Calculated properties

amorphous SiO<sub>2</sub> surface with 4.1 OH groups per square nanometer, reaction O-H* + SiMe4 → O-SiMe3* + CH4 (first ligand exchange), 1.45 nm² supercell
functional: RPBE//r²SCAN+rVV10
remark: r2SCAN+rVV10 missed its lab check on barriers; one patch of a glass that a learned potential made; the reference surface relaxed to a lower form
activation energy from the adsorbed state: 1.49 eV
E<sub>TS</sub> relative to the separated reactants: 1.86 eV
reverse barrier from the adsorbed products: 2.79 eV
overall kinetic barrier (largest E<sub>later</sub> − E<sub>earlier</sub> over all pairs of states, counting desorption): 1.86 eV